Task: estimate the transition-state theory on optB88-vdW//r2SCAN+rVV10 result for the reaction MoCl5 → MoCl4* + Cl* at a full inhibitor layer of (dimethylamino)trimethylsilane (bound by SiMe3(NMe2) + H* → SiC3H9* + C2H7N; 3.9 per nm²) on a-Ta$_2$O$_5$ with a surface OH coverage of 4.7 per nm² (lateral cell area 1.27 nm², under 10 Pa of gas) (remark: not checked against measurements; from a constrained structure, not a true saddle; includes a rearrangement of the surface; one patch of a glass that a learned potential made; the slab has a lower form; with estimated vibrations).
Answer: log10[k(400 °C)/s⁻¹] for the adsorbed precursor state reacting -12.3